Formula	Symmetry	Case	Method	Result
POBr2F	P21/c	(100) surface	r²SCAN+rVV10	surface energy σ 0.08 J/m²
Fe2CuGe2	Pmma	(211) surface	DFT (r2SCAN)	surface energy σ 1.51 J/m²
ruthenium tetraboride	#59	(001)-oriented surface	DFT (r2SCAN)	surface energy σ 2.35 J/m²
Sr$_2$Mn$_2$O$_5$	#55	-	hybrid DFT (HSE06)	theoretical band gap 3.13 eV